Computed values

We ran r²SCAN+rVV10 on the (02-21) surface of Cs4CaI6 [R-3c] and found that its surface energy is 0.24 J/m2.

When the (40-41) surface of PKU-5 (Al4B6O15) is calculated with r²SCAN+rVV10 (remark: may be polar), the surface energy is 1.58 J/m2.

When a (001)-oriented ZnRh$_{2}$Y$_{2}$ surface [Immm] is calculated with r2SCAN meta-GGA, the surface energy is 1.30 J/m2.

We ran r²SCAN+rVV10 on a (0001)-oriented TaZrTe$_{4}$ surface [P-3m1] and found that its surface energy is 0.19 J/m2.

When the (110) surface of TiNbRe2 [Fm-3m] is calculated with r2SCAN meta-GGA, the surface energy is 3.15 J/m2.

When a (10-10)-oriented In$_{3}$Ir$_{2}$Ti$_{3}$ surface [P-62m] is calculated with r2SCAN meta-GGA, the surface energy is 1.60 J/m2.

We ran r²SCAN+rVV10 on a (010)-oriented CdMg$_{2}$TeSe$_{2}$ surface [Cmc2$_{1}$] and found that its surface energy is 0.50 J/m2.

When the (331) surface of Ni2TiAl [Fm-3m] (no spin) is calculated with r2SCAN meta-GGA, the surface energy is 2.21 J/m2.